Computed values

Formula  Case  Functional  Remark  Quadrupole coupling C_Q of ⁶⁷Zn [MHz]  Field-gradient asymmetry η
amorphous In-Zn oxide (In:Zn = 1:5)  Zn atom (bonded to 5 O; to 4 O without the defect; 3.86 Å from the defect) at interstitial H (charge -1; as H on metal; nearest metals Zn at 1.7 Å, In at 1.9 Å, In at 2.8 Å, Zn at 2.8 Å and Zn at 2.9 Å)  r2SCAN  such values missed their lab check; a learned potential made the glass; usually not the lowest form at this charge  -10.9  0.80